Calculated properties

Formula & Symmetry & Method & Result \\
\hline
YBaS2F & P4/mmm & r2SCAN+rVV10 & average Ba Bader charge 1.55 e; average Y Bader charge 2.14 e; average S Bader charge -1.42 e; average F Bader charge -0.84 e \\
Au2Y & Cmcm & r²SCAN & average Y Bader charge 1.84 e; average Au Bader charge -0.92 e \\
BaCo2N2 & I4/mcm & r²SCAN & average Ba Bader charge 1.37 e; average Co Bader charge 0.58 e; average N Bader charge -1.26 e \\
MnW4Ta5 & P4/mmm & r²SCAN & average Ta Bader charge 0.70 e; average W Bader charge -0.71 e; average Mn Bader charge -0.63 e \\
Ga4InCuTe8 & P-42m & r2SCAN+rVV10 & average Cu Bader charge 0.20 e; average In Bader charge 0.78 e; average Ga Bader charge 0.67 e; average Te Bader charge -0.46 e \\
PdHg2Rb2Br8 & C2/m & r2SCAN+rVV10 & average Rb Bader charge 0.85 e; average Hg Bader charge 0.72 e; average Pd Bader charge 0.45 e; average Br Bader charge -0.45 e \\
CdHg2Th & Fm-3m & r²SCAN & average Th Bader charge 1.78 e; average Hg Bader charge -0.91 e; average Cd Bader charge 0.04 e \\
TiMnRhIr & F-43m & r²SCAN & average Ti Bader charge 1.59 e; average Mn Bader charge 0.82 e; average Rh Bader charge -0.89 e; average Ir Bader charge -1.52 e \\
Ga4PdSr2Ge3 & P-4m2 & r²SCAN & average Sr Bader charge 1.40 e; average Pd Bader charge -0.89 e; average Ga Bader charge 0.04 e; average Ge Bader charge -0.69 e \\
Ga12PdLu4 & Im-3m & r²SCAN & average Lu Bader charge 1.51 e; average Pd Bader charge -0.88 e; average Ga Bader charge -0.43 e \\
Zn2Pt3Mg2 & C2/m & r²SCAN & average Mg Bader charge 1.62 e; average Pt Bader charge -1.40 e; average Zn Bader charge 0.47 e \\
NiAs-type nickel polonide & - & r²SCAN & average Ni Bader charge -0.05 e; average Po Bader charge 0.05 e \\
AuPt3Ba2Ge4 & P-4m2 & r²SCAN & average Ba Bader charge 1.30 e; average Pt Bader charge -1.00 e; average Au Bader charge -0.63 e; average Ge Bader charge 0.26 e \\
ZnH6S4O16 & P2_1/c & r2SCAN+rVV10 & average Zn Bader charge 1.54 e; average H Bader charge 0.68 e; average S Bader charge 4.08 e; average O Bader charge -1.37 e \\
BiAg3F6 & P2_1/c & r²SCAN & average Ag Bader charge 0.78 e; average Bi Bader charge 2.22 e; average F Bader charge -0.76 e \\
GdO(OH) (gadolinium oxyhydroxide) & P2_1/m & r²SCAN & average Gd Bader charge 2.16 e; average O Bader charge -1.36 e; average H Bader charge 0.55 e \\